DFT results

| Formula | Case | Theory | Remark | Result |
|---|---|---|---|---|
| amorphous Si3N4 with 4.3 NH2 and 4.3 NH per nm² | reaction N-H* + MoO2Cl2 → N-MoO2Cl* + HCl at a full inhibitor layer of methanesulfonic acid (bound by MeSO3H + NH2* → CH3SO3* + NH3; 3.4 per nm²), less one molecule per cell,, 1.16 nm² cell | r2SCAN+rVV10 | not checked against measurements; its edge-sharing tetrahedra may be unusually reactive; one patch of a glass that a learned potential made; the slab has a lower form | energy of the transition state with respect to the separated reactants 0.54 eV; surface reaction barrier starting from the adsorbed state 1.58 eV; ΔE_r for forming the adsorbed products from the non-interacting reactants -0.10 eV; E(separated products) − E(separated reactants) 0.25 eV |
| amorphous SiO2 with 4.1 OH/nm² | reaction Ru(acac)2(CO)2 → Ru(acac)2(CO)* + CO (Ru(acac)2(CO)2 = bis(acetylacetonato)dicarbonylruthenium) at a full inhibitor layer of acetic acid (bound by AcOH + OH* → C2H3O2* + H2O; 3.4 per nm²), less one molecule per cell,, surface cell area 1.45 nm² | ωB97M-V//r2SCAN+rVV10 | not checked against measurements; one patch of a glass that a learned potential made; the slab has a lower form | energy of the transition state with respect to the separated reactants 0.67 eV; surface reaction barrier starting from the adsorbed state 1.74 eV; E_TS(inhibited) − E_TS(uninhibited), each at its best site 0.31 eV; ΔE_r for forming the adsorbed products from the non-interacting reactants 0.06 eV; E(separated products) − E(separated reactants) 0.33 eV |
| clean (0001) facet of Co | reaction Hf(NMe2)4 → Hf(NMe2)3* + NMe2* (Hf(NMe2)4 = tetrakis(dimethylamido)hafnium) at a full inhibitor layer of aniline (bound by aniline → C6H6N* + ½ H2; 2.0 per nm²), surface cell area 1.47 nm² | rev-vdW-DF2//r2SCAN+rVV10 | not checked against measurements; the inhibitors move aside, over an unknown barrier | energy of the transition state with respect to the separated reactants 0.20 eV; surface reaction barrier starting from the adsorbed state 1.16 eV; ΔE_r for forming the adsorbed products from the non-interacting reactants -0.51 eV |
| amorphous HfO2 with 6.7 OH per nm² | reaction HfCl4 → HfCl3* + Cl* at a full inhibitor layer of aniline (bound by aniline + OH* → C6H6N* + H2O; 4.2 per nm²), 1.19 nm² cell | HSE06-D3(BJ)//r2SCAN+rVV10 | not checked against measurements; an unconfirmed saddle; one patch of a glass that a learned potential made; other bonds change too | energy of the transition state with respect to the separated reactants 1.15 eV; surface reaction barrier starting from the adsorbed state 1.83 eV; E_TS(inhibited) − E_TS(uninhibited), each at its best site 3.52 eV |